Computed values

r2SCAN run on monoclinic Mn5Fe5Ga2 (space group C2/m) finished: atomic volume = 13.0 Å³ per atom